Calculated properties

formula; space group; theory; result
ZrTi4Rh; C2/m; DFT-r2SCAN; "elastic constant C11 216 GPa; elastic constant C12 89.3 GPa; elastic constant C13 80.7 GPa; elastic constant C22 194 GPa; elastic constant C23 101 GPa; elastic constant C33 194 GPa"
LaPdAl3; I-4m2; DFT-r2SCAN; "free-carrier plasma frequency 4.61 eV; r.m.s. Fermi speed 6.15 ×10⁵ m/s; ρλ 15.1 ×10⁻¹⁶ Ω m²; minimum plasma frequency 4.51 eV; largest principal value of ωp 4.79 eV; product of resistivity and electron mean free path along the most favourable axis 13.1 ×10⁻¹⁶ Ω m²"
PbMnVCl6; No. 163; r2SCAN+U+rVV10; electron band mass 1.20 m0
RbAg(NO3)2; P21/c; DFT-r2SCAN; "energy above the convex hull 0.0 meV per atom; cohesive energy per atom 3.71 eV/atom; density 3.62 g/cm3"
CaNiF4; C2/c; r2SCAN+U; "dE_g/dP 8.8 meV/GPa; calculated volume deformation potential of the band gap aV -0.82 eV; calculated dE_g^dir/d ln V -0.87 eV; volume dependence of the magnetic moment, ∂ln m/∂ln V 0.01; K 92.9 GPa"
CaSn; No. 139; DFT-r2SCAN; ρλ product along the least favorable axis 51.5 ×10⁻¹⁶ Ω m²
Ba4AuTe3; No. 47; r2SCAN+rVV10; "magnetisation μ0M 0.029 T; degree of spin polarisation at the Fermi energy 47 %"
Cu2SiTe2Se; No. 36; DFT-r2SCAN; "Cu 3d orbital occupancy per atom 9.8; normalized first moment of the occupied Cu 3d projected density of states about the VBM -2.39 eV; Si 3p orbital occupancy per atom 2.4; Te 5s orbital occupancy per atom 1.8; normalized first moment of the occupied Te 5s projected density of states about the VBM -11.82 eV; Te 5p orbital occupancy per atom 4.5"
Ba2Pd5Ag5; No. 47; DFT-r2SCAN; "avg. Bader vol. (Ba) 25.2 Å^3; avg. Bader vol. (Pd) 20.8 Å^3; avg. Bader vol. (Ag) 18.9 Å^3"
Hf2Pd9Pt; No. 123; DFT-r2SCAN; "ratio of absorption cross-section to particle volume for a small sphere suspended in water at wavelengths of 400 to 700 nm 10 μm²/μm³; ratio of absorption cross-section to particle volume for a small sphere suspended in water at wavelengths of 700 to 1350 nm 4.8 μm²/μm³"
Co5Ni2Rh; No. 59; DFT-r2SCAN; "Co–Ni nearest-neighbor distance 2.45 Å; smallest cobalt–cobalt separation d_min 2.46 Å; Ni–Rh nearest-neighbor distance 2.51 Å"
SrY4S6; No. 63; DFT-r2SCAN; "T_lum (film thickness 10 nm) 85 %; bandwidth of hyperbolic dispersion 1.38 eV; average interband contribution to Im(ε) in the 800–2500 nm range 4.3"